With rev-vdW-DF2, we obtain for OH on Ir(111) precovered with 0.25 ML O in fcc sites, (2×2) cell (coverage 0.98 per nm², intact) (remark: not checked against measurements) an energy of adsorption, negative when adsorption is favorable of -2.91 eV.

With RPBE//rev-vdW-DF2, we obtain for Al(CH3)3 adsorbed on Mo(110) precovered with 3.6 CH3 per nm² (1.12 nm² cell) (remark: the same calculation in rev-vdW-DF2 missed its lab check on clean surfaces) an Ead (negative = bound) of 0.05 eV.

With RPBE//rev-vdW-DF2, we obtain for AlI adsorbed on Al/Sc-terminated Al3Sc(111) (remark: the same calculation in rev-vdW-DF2 missed its lab check) an Ead (negative = bound) of -1.86 eV and an E_form (ref. Al(s), HI(g), H2(g)) of -1.46 eV.

Calculations on MeSO3H adsorbed on amorphous SiO2 with 2.1 OSiMe3 and 2.1 OH per nm² (coverage 0.69 per nm², intact) with RPBE-D3//r2SCAN+rVV10 (remark: not checked against measurements; distant slab atoms move, so it may depend on the cell's size; one small patch, and a learned potential made the glass; the surface is metastable, as it has a lower form) yield an energy of adsorption, negative when adsorption is favorable of -0.82 eV.

With RPA+rSE@PBEsol//r2SCAN+rVV10, we obtain for H2O adsorption on Si(100)-2×1 with a single Cl on each atom of every dimer (coverage 0.85 per nm², intact) (remark: not checked against measurements) an energy of adsorption, negative when adsorption is favorable of -0.43 eV.

With r2SCAN+rVV10, we obtain for adsorption of NH2 on fluorinated anatase TiO2(101) bearing 5.2 terminal and 5.2 bridging F per nm² (coverage 0.86 per nm², intact) (remark: not checked against measurements) an energy of adsorption, negative when adsorption is favorable of -0.54 eV.

With RPA@PBEsol//r2SCAN+rVV10, we obtain for NH2 adsorbed on Ru(0001), with a quarter layer of O in hcp hollows (2×2) (coverage 0.99 per nm², intact) (remark: not checked against measurements) an energy of adsorption, negative when adsorption is favorable of -2.83 eV.

Calculations on CNMe adsorbed on hydroxylated α-Al2O3(0001), with 15.3 bridging OH per nm² (coverage 0.73 per nm², intact) with r2SCAN+rVV10 (remark: not checked against measurements) yield an energy of adsorption, negative when adsorption is favorable of -0.41 eV.

Calculations on hydroxylated bixbyite Y2O3(111) (3.1 bridging OH per nm²) with adsorbed SiH3(NiPr2) (coverage 0.52 per nm², intact) with HSE06-D3//r2SCAN+rVV10 (remark: not checked against measurements) yield an energy of adsorption, negative when adsorption is favorable of -1.72 eV.

Calculations on AlMe2Cl adsorbed on bare monoclinic HfO2(-111) (coverage 0.76 per nm², intact) with r2SCAN+rVV10 (remark: not checked against measurements; counts from the monomer, though the vapour can be largely dimers) yield an energy of adsorption, negative when adsorption is favorable of -2.94 eV.

With HSE06-D3//r2SCAN+rVV10, we obtain for H2S adsorbed on the clean Cu2O(111) surface (coverage 0.81 per nm², intact) (remark: not checked against measurements; distant slab atoms move, so it may depend on the cell's size; the surface is metastable, as it has a lower form) an energy of adsorption, negative when adsorption is favorable of -1.35 eV.

Calculations on SiCl2* on Ni/Si-terminated NiSi(111) precovered with 3.5 Cl*/nm² (1.16 nm² cell) with r2SCAN+rVV10//rev-vdW-DF2 (remark: the same calculation in rev-vdW-DF2 missed its lab check on clean surfaces) yield an Ead (negative = bound) of -2.26 eV and a ΔE_ads relative to the clean surface (positive = weaker adsorption) of 0.54 eV.

With RPBE-D3//r2SCAN+rVV10, we obtain for the SiCl2/β-Si3N4(0001) adsorption system with site densities of 6.0 per nm² for NH2 and 6.0 per nm² for NH (coverage 0.67 per nm², intact) (remark: not checked against measurements; at best metastable, as a reacted form is lower in r2SCAN+rVV10) an energy of adsorption, negative when adsorption is favorable of -1.54 eV.

With rev-vdW-DF2//r2SCAN+rVV10, we obtain for ZrCl4 on the rutile SnO2 (110) surface, bare (coverage 0.78 per nm², intact) (remark: not checked against measurements; partly dissociated, with a bond stretched by over 18%; depends on the slab's thickness; at best metastable, as a reacted form is lower in r2SCAN+rVV10) an energy of adsorption, negative when adsorption is favorable of -2.73 eV.

With RPA+rSE@PBEsol//r2SCAN+rVV10, we obtain for AlMe2Cl adsorbed on Si0.5Ge0.5(100)-(2×1), with one Cl on each dimer atom (coverage 0.82 per nm², intact) (remark: not checked against measurements; one random arrangement of the alloy; counts from the monomer, though the vapour can be largely dimers; at best metastable, as a reacted form is lower in r2SCAN+rVV10) an energy of adsorption, negative when adsorption is favorable of -0.60 eV.

With rev-vdW-DF2, we obtain for HNMe2 adsorbed on Co(0001), with a full layer of H in fcc hollows (coverage 1.19 per nm², intact) (remark: not checked against measurements; at best metastable, as a reacted form is lower in r2SCAN+rVV10) an energy of adsorption, negative when adsorption is favorable of -0.44 eV.